At the GGA-PBEsol level, Hg substituting for Cu in CuH (space group P63mc) (1 in 18) shows a unit-cell parameter a of 2.788 angstrom, a lattice constant c of 4.802 angstrom, a mean dopant-site bond length (CN = 4) of 2.187 angstrom and a relative change in mean atomic volume of 3.681 %.

According to PET-OMAD-S (machine-learned potential), Tl2Cu2HfSe4 (space group C2/m, no. 12) has a wavenumber of the lowest-lying optical phonon at the Brillouin zone centre (negative if imaginary) of 32.99 1/cm.

At the HSE level, ScTaAu8 (space group P4/m, no. 83) shows a cell volume per atom of 17.4 Å3/atom.

According to HSE, ScAlO3 (scandium aluminate) (space group P2_1/m, no. 11) has a formation energy from the elements of -3.44 eV atom⁻¹.

At the GGA-PBEsol level, the Rb2ReI6(111) surface (space group Fm-3m, no. 225) (13.0 Å thick film) (remark: not the ground state) shows an electron affinity of 4.57 eV.

According to r²SCAN, Bi substituting for In in In3Te4 (space group P-43m) (1 in 12) has a DOS within ~0.4 eV of E_F of 0.330 states/eV per atom.

In the lab, undoped Zn2SiO4 (willemite, R-3) shows a band gap of 5.4 eV. According to RS-DDH+SOC, Zn-site Pb (Pb_Zn) (site 3 of 3) in zinc silicate-V (space group Imma, no. 74) (1/8 substitution) has a theoretical widest band gap in the vicinity of the Fermi level of 4.048 eV and a theoretical gap between the highest occupied and lowest unoccupied levels of 4.048 eV.

At the MS-B86bl level, a neutral Co-on-Ti antisite defect (Co_Ti) (next to 10 Al and 2 Co) in Ti3CoAl8 (space group P2/m, no. 10) (24 atoms per supercell) shows a DOS within ~0.4 eV of E_F of 0.505 states/eV per atom.